Calculated properties

luzonite Ga3AlAs4 [P-43m, No. 215], vanadium substitutional on gallium, chemically ordered alloy; DD-RSH-CAM (remark: this method missed its lab check on levels); zero phonon line (hole capture at charge -1) 1.21 eV; relaxation energy (hole capture at charge -1) 0.21 eV; mean phonon energy (hole capture at charge -1) 25 meV; lower bound on the Huang Rhys factor (hole capture at charge -1) 8.3; classical barrier to nonradiative capture (hole capture at charge -1) 1.22 eV; emission peak if radiative (hole capture at charge -1) 1.00 eV